Si(nPr)Cl3 adsorbed on dried amorphous SiO2, with strained, exposed Si and 1.4 free OH per nm², coverage 0.69 per nm², intact; r2SCAN+rVV10 (remark: one small patch, and a learned potential made the glass; the surface is metastable, as it has a lower form; at best metastable, as a reacted form is lower in r2SCAN+rVV10); shortest hydrogen bond (O-H···Cl, from the surface's H to the acceptor) 2.55 Å; largest change in Si-Cl bond length on adsorption 0.020 Å